dielectric-dependent PBE0 gives a-LaYO$_3$/4H-SiC (remark: a learned potential made the glass) a computed insulator bandgap E$_g$ of 5.386 eV.